Calculated properties

Crystal	Case	Functional	Remark	Binding energy to the surface (negative if bound) [eV]
AlHMe2 adsorbed on bare W(110)	coverage 0.88 per nm², intact	r2SCAN+rVV10	this method missed its lab check; counts from the monomer, though the vapour can be largely dimers; at best metastable, as a reacted form is lower in r2SCAN+rVV10	-3.10
HfCp2Cl2 adsorbed on α-cristobalite SiO2(101) with 4.9 single silanols per nm²	adsorbed without dissociation, 0.61/nm²	HSE06-D3//r2SCAN+rVV10	the same calculation in r2SCAN+rVV10 missed its lab check	-0.99